First-principles data

## gas-phase ligand exchange Ir(acac)(cod) + Al(CH3)2Cl → Ir(cod)Cl + Al(acac)(CH3)2, acac: acetylacetonate, cod: 1,5-cyclooctadiene
transition-state theory with Eckart tunneling on r2SCAN-D4//ωB97X-D3(BJ) results
remark: not checked against measurements; in ωB97M-V at 300 °C it's limited by collisions, so only an upper bound; one step's saddle wasn't found in DFT; overstated, as the saddle lies below the reactants; the pair may be trapped as a complex
common logarithm of the high-pressure limiting rate coefficient in cm³ molecule⁻¹ s⁻¹ at 100 °C: -9.6
common logarithm of the high-pressure limiting rate coefficient in cm³ molecule⁻¹ s⁻¹ at 200 °C: -9.6
common logarithm of the high-pressure limiting rate coefficient in cm³ molecule⁻¹ s⁻¹ at 300 °C: -9.8
common logarithm of the high-pressure limiting rate coefficient in cm³ molecule⁻¹ s⁻¹ at 400 °C: -10.5